Q: What does r2SCAN give for La4Ni3Zn in Pmm2, no. 25?
A: The C44 is 7.9 GPa, the C55 is 6.2 GPa and the C66 is 11.7 GPa.

Task: estimate the r2SCAN result for CaGaAl in Pnma.
Answer: C44 49.6 GPa, C55 42.7 GPa and C66 42.6 GPa

Task: estimate the r2SCAN result for Ta4Mo3Fe in Pmmm, no. 47.
Answer: C11 389 GPa, C12 140 GPa, C13 144 GPa, C22 353 GPa, C23 187 GPa and C33 357 GPa

Q: What does r2SCAN+U give for AgCrF4 in P21/c?
A: The C11 is 92.5 GPa, the C12 is 54.3 GPa, the C13 is 43.3 GPa, the C22 is 98.8 GPa, the C23 is 62.6 GPa and the C33 is 110 GPa.

Task: estimate the r2SCAN result for Lu7Pd2Te2 in Imm2, no. 44.
Answer: C44 29.8 GPa, C55 36.9 GPa and C66 47.7 GPa

Task: estimate the r2SCAN result for HoMg2Cu9 in P63/mmc, no. 194.
Answer: C11 180 GPa, C12 83.4 GPa, C13 77.2 GPa, C33 193 GPa and C44 42.5 GPa

Q: What does r2SCAN give for ZrAl2 in P63/mmc, no. 194?
A: The C11 is 257 GPa, the C12 is 47.6 GPa, the C13 is 63.5 GPa, the C33 is 233 GPa and the C44 is 101 GPa.

Q: What does r2SCAN+U give for monoclinic ilvaite CaFe3Si2O8(OH)?
A: The C44 is 68.3 GPa, the C55 is 56.5 GPa, the C66 is 62.9 GPa, the C15 is 6.9 GPa, the C25 is 1.0 GPa and the C35 is -0.7 GPa.

Task: estimate the r2SCAN+U result for Ba3CoO5 in I4/mcm, no. 140.
Answer: C11 112 GPa, C12 48.2 GPa, C13 63.8 GPa, C33 129 GPa, C44 50.2 GPa and C66 37.7 GPa

Q: What does r2SCAN give for Sr4Ti3IrO12 in P4/m, no. 83?
A: The C16 is -2.5 GPa.

Task: estimate the r2SCAN result for V2Fe3Pt4 in C2/m, no. 12.
Answer: C46 9.0 GPa

Task: estimate the r2SCAN result for Ho2Cr2C3 in C2/m, no. 12.
Answer: C11 263 GPa, C12 96.1 GPa, C13 107 GPa, C22 267 GPa, C23 105 GPa and C33 295 GPa

Q: What does r2SCAN give for Y2Sc4S9 in P-3c1, no. 165?
A: The C11 is 126 GPa, the C12 is 67.5 GPa, the C13 is 58.7 GPa, the C33 is 122 GPa, the C44 is 40.3 GPa and the C14 is -3.7 GPa.

Task: estimate the r2SCAN result for CuIn2GeO6 in P1, no. 1.
Answer: C44 59.1 GPa, C55 62.8 GPa, C66 79.1 GPa, C14 -3.5 GPa, C15 -9.1 GPa and C16 24.1 GPa

Task: estimate the r2SCAN result for CeB4 in P4/mbm, no. 127.
Answer: C11 454 GPa, C12 58.5 GPa, C13 35.4 GPa, C33 454 GPa, C44 153 GPa and C66 171 GPa

Task: estimate the r2SCAN result for V3CrFe2 in Cmmm, no. 65.
Answer: C44 91.4 GPa, C55 89.5 GPa and C66 102 GPa

Task: estimate the r2SCAN result for Ti2Rh5Ge in Pbam, no. 55.
Answer: C11 390 GPa, C12 133 GPa, C13 177 GPa, C22 384 GPa, C23 195 GPa and C33 348 GPa

Q: What does r2SCAN+U give for VP2O7 in P-1?
A: The C45 is 5.7 GPa, the C46 is 4.1 GPa and the C56 is -20.2 GPa.

Q: What does r2SCAN+U give for Ba3Cr2O8 in Cc?
A: The C44 is 36.8 GPa, the C55 is 35.7 GPa, the C66 is 31.0 GPa, the C15 is -7.4 GPa, the C25 is 6.5 GPa and the C35 is 0.1 GPa.

Q: What does r2SCAN+rVV10 give for TaSe3 in P21/m?
A: The C46 is -0.1 GPa.

Q: What does r2SCAN give for TaNiPtCu in I-4m2, no. 119?
A: The C11 is 272 GPa, the C12 is 233 GPa, the C13 is 201 GPa, the C33 is 368 GPa, the C44 is 103 GPa and the C66 is 146 GPa.

Task: estimate the r2SCAN result for AgMg2WO6 in P21/c, no. 14.
Answer: C11 250 GPa, C12 115 GPa, C13 83.0 GPa, C22 299 GPa, C23 90.1 GPa and C33 163 GPa

Q: What does r2SCAN give for Sr2BiF2 in I4/mmm, no. 139?
A: The C11 is 70.6 GPa, the C12 is 37.7 GPa, the C13 is 29.6 GPa, the C33 is 82.9 GPa, the C44 is 26.7 GPa and the C66 is 21.4 GPa.

Task: estimate the r2SCAN result for YScAl6 in P-6m2, no. 187.
Answer: C11 113 GPa, C12 54.0 GPa, C13 56.6 GPa, C33 168 GPa and C44 79.7 GPa